DFT results

Crystal; Symmetry; Theory; Reflectivity at 450 nm [%]; Reflectivity at 550 nm [%]; Reflectivity at 633 nm [%]; Reflectivity at 650 nm [%]
Zn5Ga6Al; C2/m; r2SCAN; 85; 80; 76; 76
La6Ru2In; C2/m; r2SCAN; 56; 57; 56; 56